CaMo2Ge2C (space group P4/mmm) / LDA / mean density of states in a window of roughly ±0.4 eV centred on E_F: 0.477 states/eV per atom
1T-HfTe2, point defect S_Te, 1 out of 18 / rVV10 / mean density of states in a window of roughly ±0.4 eV centred on E_F: 0.258 states/eV per atom
PtPd (space group P-6m2), neutral Pt vacancy, 36-atom cell / optPBE-vdW / mean density of states in a window of roughly ±0.4 eV centred on E_F: 1.711 states/eV per atom
Hf-Pd-Ag compound Hf2PdAg3 (space group P4mm), point defect Vac_Hf[0] (next to 9 Ag and 1 Pd), simulation box of 24 atoms / r2SCAN / mean density of states in a window of roughly ±0.4 eV centred on E_F: 0.413 states/eV per atom
Fe-Co-Ni compound Fe3CoNi4 (space group R3m), point defect Ga_Ni (site 4 of 4), doped with 6.25% gallium / PBEsol / mean density of states in a window of roughly ±0.4 eV centred on E_F: 1.214 states/eV per atom / spin polarization near the Fermi level: -33.66 % / total magnetization of the cell: 43.99 μ_B / largest local magnetic moment (spin contribution): 2.462 μ_B
Ca-Au-Sn compound Ca3Au8Sn3 (space group P-1) / HSE12s / mean density of states in a window of roughly ±0.4 eV centred on E_F: 0.332 states/eV per atom
Sr2PtPd3Ga4 (space group P-4m2), neutral Pt-on-Ga antisite (site 1 of 3), 30-atom cell / PBEsol / mean density of states in a window of roughly ±0.4 eV centred on E_F: 0.497 states/eV per atom
Mg-Zr-Ir compound MgZr2Ir3 (space group P4/mmm), point defect Pt_Ir (next to 6 Ir, 4 Mg and 4 Zr), 1 out of 12 / HSEsol / mean density of states in a window of roughly ±0.4 eV centred on E_F: 0.380 states/eV per atom
BaCu2InS4 (space group I-42m) / PBEsol (remark: doubtful: the average over energy may be far from the value at the Fermi level itself, and can even change the other way) / mean density of states in a window of roughly ±0.4 eV centred on E_F: 0.325 states/eV per atom
Ta-Mo compound TaMo (space group P4/nmm) / r2SCAN / mean density of states in a window of roughly ±0.4 eV centred on E_F: 0.683 states/eV per atom
Ni3AuIn2 (space group P-6m2), neutral Au-on-In antisite (9-fold site), 36-atom cell / PBEsol / mean density of states in a window of roughly ±0.4 eV centred on E_F: 0.879 states/eV per atom
La6IrP2Se3 (space group P-1) / HISS / mean density of states in a window of roughly ±0.4 eV centred on E_F: 0.436 states/eV per atom
Sr-Ca-Ga compound SrCa2Ga2 (space group P4/mbm) / HSE06 (remark: doubtful) / mean density of states in a window of roughly ±0.4 eV centred on E_F: 0.525 states/eV per atom
bcc Au / LDA / mean density of states in a window of roughly ±0.4 eV centred on E_F: 0.287 states/eV per atom
Rh-Co compound RhCo8 (space group I4/mmm), point defect Rh_Co[0] (next to 11 Co and 1 Rh), simulation box of 27 atoms / GAM / mean density of states in a window of roughly ±0.4 eV centred on E_F: 1.046 states/eV per atom / spin polarization near the Fermi level: -74.31 % / largest local magnetic moment (spin contribution): 1.847 μ_B
CaAg4P2 (calcium silver phosphide) (space group Cmmm), point defect Si_P, doped with 8.33% silicon / MS-PBEl / mean density of states in a window of roughly ±0.4 eV centred on E_F: 0.241 states/eV per atom
Ba-Ag compound Ba2Ag (space group Pnma) / r2SCAN / mean density of states in a window of roughly ±0.4 eV centred on E_F: 1.145 states/eV per atom
Mo-Pt-Al compound Mo6PtAl (space group P-4m2), point defect Mo_Al[0], simulation box of 32 atoms / r2SCAN+D3(BJ)-ATM / mean density of states in a window of roughly ±0.4 eV centred on E_F: 0.714 states/eV per atom
Sr-Pt-Zn compound SrPtZn (space group Pnma) / OFR2 / mean density of states in a window of roughly ±0.4 eV centred on E_F: 0.350 states/eV per atom
Ti5Ge3 (space group P63/mcm), Li substituting for Ge, 16.7% Li / AM05 / mean density of states in a window of roughly ±0.4 eV centred on E_F: 0.928 states/eV per atom
SrAuAs (strontium gold arsenide) (space group P-6m2), point defect Cu_Au (site 2 of 2), 1 out of 12 / r2SCAN / mean density of states in a window of roughly ±0.4 eV centred on E_F: 0.117 states/eV per atom
Pt-Al compound Pt2Al3 (space group P-3m1), point defect Vac_Pt[0], simulation box of 45 atoms / LDA / mean density of states in a window of roughly ±0.4 eV centred on E_F: 0.212 states/eV per atom
Y-Au-Al compound Y3Au2Al7 (space group R-3m), point defect Li_Au, doped with 25% lithium / HSE06 / mean density of states in a window of roughly ±0.4 eV centred on E_F: 0.295 states/eV per atom
Sr4As3PF4 (space group Cm) / MS1 / mean density of states in a window of roughly ±0.4 eV centred on E_F: 0.158 states/eV per atom
Ca-Mg-Zn compound CaMg3Zn8 (space group Cm) / LDA / mean density of states in a window of roughly ±0.4 eV centred on E_F: 0.305 states/eV per atom
Sn5Ge4Si (space group Cm), point defect Si_Sn[0] (site 4 of 5), simulation box of 30 atoms / r2SCAN / mean density of states in a window of roughly ±0.4 eV centred on E_F: 0.060 states/eV per atom
Nb4AgSnC2 (niobium silver tin carbide) (space group P-6m2) / r2SCAN+D3(BJ) / mean density of states in a window of roughly ±0.4 eV centred on E_F: 0.512 states/eV per atom
Mn-Al compound MnAl (space group Pm-3m), point defect As_Mn, 1 out of 16 / LDA / mean density of states in a window of roughly ±0.4 eV centred on E_F: 0.956 states/eV per atom / spin polarization near the Fermi level: -54.14 % / total magnetization of the cell: 24.48 μ_B / largest local magnetic moment (spin contribution): 2.007 μ_B
Zr3O2Se3Te (space group Cm) / r2SCAN+D3(BJ) / mean density of states in a window of roughly ±0.4 eV centred on E_F: 0.180 states/eV per atom
YB6 (yttrium boride) (space group Pm-3m), point defect Na_Y, 1 out of 8 / r2SCAN / mean density of states in a window of roughly ±0.4 eV centred on E_F: 0.106 states/eV per atom
Ag-Au-Sn compound AgAu2Sn (space group Cmc21) / HSE12s (remark: doubtful: it relaxed to a cell whose proportions differ from the given one's by over 8%) / mean density of states in a window of roughly ±0.4 eV centred on E_F: 0.239 states/eV per atom
CaNiN (space group P42/mmc), C substituting for N, 1 in 8 / HSE12 / mean density of states in a window of roughly ±0.4 eV centred on E_F: 0.293 states/eV per atom